Simulation summary

When SrBaZr2O6 [I-42m] is calculated with MACE-MPA-0 (machine-learned potential), the heat of formation is -3.38 eV per atom.
We ran PET-OMAD-S (machine-learned potential) on a sheet of BiSbSeTe2 and found that its heat of formation is -0.22 eV per atom.
When WS3 [P6/mmm] is calculated with r²SCAN (remark: doubtful: it includes the strain energy of another functional's geometry), the heat of formation is -0.09 eV per atom.
We ran GGA-PBE on Mn3WO6 [R3] (remark: doubtful: it includes the strain energy of another functional's geometry) and found that its heat of formation is -1.85 eV per atom.
We ran RPBE on AgNiCu2 [P4mm] (remark: doubtful: it includes the strain energy of another functional's geometry) and found that its heat of formation is 0.16 eV per atom.
When BiAgSeTe [R3m] is calculated with PBE+D3(BJ), the heat of formation is -0.21 eV per atom.
When Al3NSb2 [Immm] is calculated with PET-OMAD-S (machine-learned potential) (remark: doubtful: it includes the strain energy of another functional's geometry), the heat of formation is -0.13 eV per atom.
We ran GGA-PBEsol on SrEuMg4Sb4 [P2/m] and found that its heat of formation is -0.76 eV per atom.
When MgSiAs2 [P3m1] is calculated with LDA, the heat of formation is -0.11 eV per atom.
When triclinic RuP4 is calculated with GGA-PBE (remark: doubtful: it includes the strain energy of another functional's geometry), the heat of formation is -0.46 eV per atom.
We ran GGA-PBE on Nb2ZrSiO8 [Pmm2] (remark: doubtful: it includes the strain energy of another functional's geometry) and found that its heat of formation is -2.46 eV per atom.
When CrNbO4 [I-4m2] is calculated with GGA-PBE, the heat of formation is -2.36 eV per atom.
We ran GGA-PBE on Fe4Co3Pt [Cmmm] and found that its heat of formation is -0.06 eV per atom.
We ran GGA-PBEsol on Nb3AlC2 [P63/mmc] and found that its heat of formation is -0.65 eV per atom.
We ran GGA-PBE on NaSbSeTe [R3m] and found that its heat of formation is -0.55 eV per atom.
We ran PW91 on YGaN2 [R-3m] and found that its heat of formation is -0.99 eV per atom.